Computed values

Au2 Hf1 (I4/mmm, tetragonal), Nb dopant on a Hf site, sublattice concentration 1/9 by TPSS => density of electronic states g(E) within roughly 0.4 eV on either side of the Fermi level 0.477 states/eV per atom
B2 ScRu by PBE => density of electronic states g(E) within roughly 0.4 eV on either side of the Fermi level 0.837 states/eV per atom
R8 Ge, Ga substitutional (site 1 of 2), sublattice concentration 1/32 by optB86b-vdW => density of electronic states g(E) within roughly 0.4 eV on either side of the Fermi level 0.156 states/eV per atom
K1 O3 Ti1 (Pmm2, orthorhombic), neutral H at an interstitial site, 30-atom supercell by PBEsol => density of electronic states g(E) within roughly 0.4 eV on either side of the Fermi level 0.405 states/eV per atom
CuS2 (Pa-3), Se substituting for S, 1 in 16 by MS2 => density of electronic states g(E) within roughly 0.4 eV on either side of the Fermi level 0.512 states/eV per atom
B8 Sc3 Y1 (P6/mmm, hexagonal), neutral C at an interstitial site, 24-atom supercell by PBEsol => density of electronic states g(E) within roughly 0.4 eV on either side of the Fermi level 0.287 states/eV per atom
As2 Ba2 Mn3 O2 (I-4m2, tetragonal), Te dopant on an As site, sublattice concentration 1/8 by r2SCAN => density of electronic states g(E) within roughly 0.4 eV on either side of the Fermi level 0.276 states/eV per atom, M_tot per cell 16.69 μB, largest atomic spin magnetic moment 3.712 μB
Al1 As1 Ga1 N1 (P3m1, trigonal) by r2SCAN => density of electronic states g(E) within roughly 0.4 eV on either side of the Fermi level 0.068 states/eV per atom
Hf1 Si1 Ta1 (Fmmm, orthorhombic) by PBE => density of electronic states g(E) within roughly 0.4 eV on either side of the Fermi level 0.534 states/eV per atom
Ni (Fm-3m), Pt substituting for Ni, 1 in 27 by revPBE => density of electronic states g(E) within roughly 0.4 eV on either side of the Fermi level 1.511 states/eV per atom, spin polarization P close to the Fermi level -71.07 %, M_tot per cell 17.9 μB, largest atomic spin magnetic moment 0.690 μB
gamma-brass Ir2Zn11 by PW91 (remark: doubtful) => density of electronic states g(E) within roughly 0.4 eV on either side of the Fermi level 0.320 states/eV per atom
W2C (Pbcn), neutral C interstitial, 24-atom cell by r2SCAN => density of electronic states g(E) within roughly 0.4 eV on either side of the Fermi level 0.468 states/eV per atom
A15 Zr3Hg, neutral N at an interstitial site, 32-atom supercell by PBE => density of electronic states g(E) within roughly 0.4 eV on either side of the Fermi level 0.801 states/eV per atom
Mg3Bi (Pm-3m), Cd substituting for Bi, 25% Cd by PBEsol => density of electronic states g(E) within roughly 0.4 eV on either side of the Fermi level 0.414 states/eV per atom
Ag3Cu3In2 (Pmm2), Cd substituting for In (site 2 of 2), 25% Cd by PBE+D3 => density of electronic states g(E) within roughly 0.4 eV on either side of the Fermi level 0.293 states/eV per atom
Ga4 Pd4 Sr1 Zr1 (Cmm2, orthorhombic) by PBE => density of electronic states g(E) within roughly 0.4 eV on either side of the Fermi level 0.592 states/eV per atom